| compound | space group | case | functional | result |
|---|---|---|---|---|
| NiSiAs | F-43m | (110) slab, film 7.9 angstroms in thickness | revPBE | work function 4.44 eV |
| VTaN | P4/nmm | (100) slab, film 7.7 angstroms in thickness | GGA-PBE | density of states within about 0.2 eV of the Fermi level 0.795 states/eV per atom |